DFT results

[WC] FeAu (Pm-3m) (remark: not the ground state; doubtful): mean magnitude of the group velocity on the Fermi surface = 2.783 10⁵ m/s
[LAK] BaSrRhPb (R3m) (remark: doubtful): mean magnitude of the group velocity on the Fermi surface = 3.196 10⁵ m/s